Computed values

low-density a-InGaZnO4 model with ρ = 5.53 g·cm⁻³, Zn atom (bonded to 4 O; 3.95 Å from the defect) at an O vacancy holding one H (charge +1; as H on metal; the missing O was bonded to 3 In and 1 Ga; nearest metals Ga at 1.9 Å, In at 2.3 Å, In at 2.4 Å, In at 2.5 Å and In at 3.0 Å) by LAK on r2SCAN geometries (remark: such values missed their lab check; a learned potential made the glass) -> ⁶⁷Zn NQCC (C_Q) -24.2 MHz